Calculated properties

[PET-OMAD-S (machine-learned potential)] Ti₅Ir in Cmmm: softest optical mode frequency at q = 0 (negative if unstable) = 59.93 1/cm
[SevenNet-0 (machine-learned potential)] Pb2MgSnS4 in Pmm2: volume = 24.4 Å³ per atom